DFT results

We ran r2SCAN+rVV10 on the (011) facet of triclinic Bi4Hg3Sb2 in P-1 and found that its work function φ is 4.22 eV.

When the (001) surface of Tb2MoSi2 in C2/m is calculated with r²SCAN, the work function φ is 3.15 eV.

We ran r²SCAN on the (103) facet of tetragonal Ni3Fe5 in P4/mmm and found that its work function φ is 4.52 eV.

We ran r2SCAN+rVV10 on the (01-18) facet of rhombohedral La3CsTe4 in R-3m and found that its work function φ is 2.79 eV.

When the (0001) facet of rhombohedral Sn5Te6 in R-3m is calculated with r²SCAN, the work function φ is 5.08 eV.

We ran r²SCAN on the (0001) facet of trigonal Ta4Ge2C3 in P-3m1 and found that its work function φ is 5.51 eV.

When the (110) facet of tetragonal AlCu3 in I4/mmm is calculated with r²SCAN, the work function φ is 4.59 eV.

When the (0001) facet of rhombohedral Ta2Zr3Li2C4N2 in R-3m is calculated with r²SCAN, the work function φ is 1.62 eV.

We ran GGA-PBEsol on the (11-20) facet of trigonal GaCo2Ge2 in P-3m1 (no spin) and found that its work function φ is 4.82 eV.

When the (10-12) facet of hexagonal CuNiGe in P6_3/mmc (no spin) is calculated with r²SCAN, the work function φ is 4.82 eV.

When the (0001) facet of hexagonal Ga2ThSi2 in P6_3/mmc is calculated with r²SCAN, the work function φ is 4.63 eV.

We ran r2SCAN+rVV10 on the (110) surface of Nb3Ru in Fm-3m and found that its work function φ is 4.50 eV.

We ran r²SCAN on the (10-10) facet of hexagonal TaP in P6_3/mmc and found that its work function φ is 4.53 eV.

We ran r²SCAN on the (112) surface of V6Mo5Ru in Immm and found that its work function φ is 4.12 eV.

When the (110) surface of PtCuBe2 in Fm-3m is calculated with r²SCAN, the work function φ is 5.04 eV.

We ran r²SCAN on the (107) facet of tetragonal Zn2Hg2Ag3 in I4/mmm and found that its work function φ is 4.43 eV.